Calculated properties

Crystal  Space group  Case  Theory  Result  lab value
RbSb  P212121  (100) surface, 10.8 Å film  PBEsol  calculated direct gap E_g,dir 0.219 eV  bulk RbSb (P212121): band gap = 0.88 eV
orthorhombic GeCu2O4  Fddd  molybdenum replacing germanium, substitution level 1/4  PBEsol  cell spin magnetic moment 0.000 μ_B; maximum local spin moment 0.451 μ_B  -
Pt2Co4NiAl7  Pm  -  SevenNet-l3i5 (machine-learned potential)  atomic volume 12.6 Å³ per atom  -
GeO2  Cc  (010) surface, 4.5 Å film  HSE06  electron affinity (EA) 4.08 eV  -